DFT results

SOGGA11 run on Mg4SnSiO8 (space group F-43m) finished: hole conductivity effective mass (directional harmonic mean) = 3.688 m_e, arithmetic mean of the Voigt and Reuss shear moduli = 67.31 GPa, E_VRH = 173.3 GPa, largest normal-mode wavenumber at the simulation cell's Brillouin-zone center = 757.6 cm-1, Mg2SiO4–Mg2SnO4 mixing energy (Fd-3m endmembers as reference) = 24.07 meV atom⁻¹, Poisson's ratio (Hill) = 0.287
r2SCAN run on AgHg2BSe3S (space group Pmn21) finished: hole conductivity effective mass (directional harmonic mean) = 0.209 m_e, largest normal-mode wavenumber at the simulation cell's Brillouin-zone center = 634.9 cm-1, AgHg2BS4–AgHg2BSe4 mixing energy (Pmn21 endmembers as reference) = -5.305 meV atom⁻¹
r2SCAN+rVV10 run on Pb2AlNbO6 (space group Pmm2) finished: hole conductivity effective mass (directional harmonic mean) = 0.500 m_e
r2SCAN+D3(BJ)+SOC run on Sb3AlSe2S2Te2 (space group Cm) (remark: doubtful) finished: hole conductivity effective mass (directional harmonic mean) = 0.449 m_e
rev-vdW-DF2 run on In3GaAlP5 (space group Cm) finished: hole conductivity effective mass (directional harmonic mean) = 0.174 m_e
HLE17 run on SrCuN (space group P42/mmc) finished: hole conductivity effective mass (directional harmonic mean) = 1.220 m_e
TM run on Mg2Zn3Se5 (space group I-4m2) finished: hole conductivity effective mass (directional harmonic mean) = 0.378 m_e
r2SCAN run on TiGe2C3 (space group P63mc) finished: hole conductivity effective mass (directional harmonic mean) = 0.533 m_e
rev-vdW-DF2 run on Mg2In2Se3Te2 (space group P-3m1) finished: hole conductivity effective mass (directional harmonic mean) = 0.260 m_e, arithmetic mean of the Voigt and Reuss shear moduli = 15.91 GPa, E_VRH = 40.76 GPa, C11 = 63.21 GPa, C12 = 25.36 GPa
PBEsol run on CsRbH2Se2 (space group Pm) finished: hole conductivity effective mass (directional harmonic mean) = 0.828 m_e
PBEsol run on SrO3 (space group Aea2) finished: hole conductivity effective mass (directional harmonic mean) = 2.029 m_e, arithmetic mean of the Voigt and Reuss shear moduli = 18.01 GPa, E_VRH = 49.33 GPa, Poisson's ratio (Hill) = 0.370, longitudinal sound velocity v_l (polycrystalline) = 4.663 km s⁻¹
r2SCAN run on ZnScGaS3Te (space group P1) finished: hole conductivity effective mass (directional harmonic mean) = 1.598 m_e, largest normal-mode wavenumber at the simulation cell's Brillouin-zone center = 354.0 cm-1
r2SCAN run on Ag2In2GeO6 (space group C2/m) finished: hole conductivity effective mass (directional harmonic mean) = 1.695 m_e
r2SCAN+D3(BJ) run on CuAsS2 (space group Pnma) finished: hole conductivity effective mass (directional harmonic mean) = 1.019 m_e
r2SCAN run on Ag3PS2Te2 (space group C2) finished: hole conductivity effective mass (directional harmonic mean) = 0.539 m_e
PBEsol run on Rb3AuCl2 (space group Immm) finished: hole conductivity effective mass (directional harmonic mean) = 1.413 m_e, arithmetic mean of the Voigt and Reuss shear moduli = 7.13 GPa, E_VRH = 18.36 GPa, Poisson's ratio (Hill) = 0.287, longitudinal sound velocity v_l (polycrystalline) = 2.461 km s⁻¹